Calculated properties

tetragonal Mg3PtAu2 (101) surface [P4/mmm], 12.1 Å film / DFT (r2SCAN) / average distance from each atom to its closest neighbor 2.711 Å / film thickness measured between the outermost atomic centers 10.94 Å / smallest interatomic separation 2.603 Å